DFT results

Nb on Ti's site in amorphous Ti42Si8N50, mean over sites by RPBE on r2SCAN geometries (remark: not checked against measurements; a learned potential made the glass; other atoms move most in some hops; sites were chosen for an easy hop of the host's atom) => Q − Q_self for the vacancy hop, with Ti as the self-diffusing atom (barrier difference less binding) 0.22 eV